A zirconium dopant on a tantalum site (site 5 of 5) in C2N3Ta5 [Cm] (1 out of 15) was studied in r²SCAN, where its DOS within ~0.4 eV of EF equals 0.459 states/eV per atom. Within optPBE-vdW, the (1 1 0) surface plane of MnFeAl2 intermetallic [Fm-3m] (8.2 Å thick film) is found to have a net magnetization of 0.95 Bohr magnetons per atom. A neutral rhenium-on-niobium antisite (site 2 of 2) in niobium tungsten rhenium selenide Nb2WReSe8 [Pmm2] (simulation box of 24 atoms) was studied in r2SCAN+rVV10 (remark: doubtful), where its DOS within ~0.4 eV of EF equals 0.288 states/eV per atom, its spin polarisation of the electronic states near the Fermi level equals 5.31 % and its total magnetic moment per cell equals 1.264 μ_B. Within HSE, CaHf4Zn5 intermetallic [P4/mmm] is found to have a calculated band gap of 0.00 eV. the strontium calcium oxide SrCa5O6 [C2/m] was studied in HSE, where its volume per atom equals 14.4 Å³/atom. Within r²SCAN, a titanium dopant on a uranium site in potassium uranium oxide KUO3 [Pm-3m] (1 out of 7) is found to have a total magnetic moment per cell of 5 μ_B and a largest on-site spin moment of 0.733 μ_B. A neutral zinc vacancy in calcium zinc oxide Ca3ZnO4 [Cmmm] (simulation box of 32 atoms) was studied in vdW-DF-C09, where its total magnetic moment per cell equals 1.923 μ_B and its largest on-site spin moment equals 0.285 μ_B. Within r²SCAN, Hf4PtPd intermetallic [P4/mmm] is found to have a DOS within ~0.4 eV of EF of 0.571 states/eV per atom. A tin dopant on an indium site (next to 2 As and 2 P) in AlAs4In4P [I-4m2] (1 out of 12) was studied in r²SCAN, where its cell length a equals 4.240 Å, its unit-cell parameter c equals 30.04 Å, its average bond length at the dopant site (4 nearest neighbors) equals 2.645 Å and its per-atom volume change ΔV/V0 equals 1.112 %. A neutral lanthanum vacancy (next to 1 Ni and 6 Pt) in La4Pt3Ni intermetallic [Pmm2] (32-atom supercell, referenced to the pure elements) was studied in r²SCAN (remark: doubtful), where its ΔEf equals 3.05 eV. A cadmium dopant on a tin site in strontium orthostannate [Cmce] (1 out of 4) was studied in HSE, where its cell length a equals 5.735 Å, its b equals 12.58 Å, its unit-cell parameter c equals 5.844 Å, its average bond length at the dopant site (6 nearest neighbors) equals 2.150 Å and its per-atom volume change ΔV/V0 equals 1.675 %. The (1 1 0) surface plane of ZrAuZn2 intermetallic [Fm-3m] (4.5 Å thick film) was studied in GGA-PBEsol, where its surface formation energy equals 1.25 J/m².